Computed values

At the PBEsol+D3 level, Ag2CuAl (P2/m) (remark: doubtful: it includes the strain energy of another functional's geometry) shows a total energy with respect to the Cm configuration with 100% unlike-atom pairs of 13.15 meV atom⁻¹.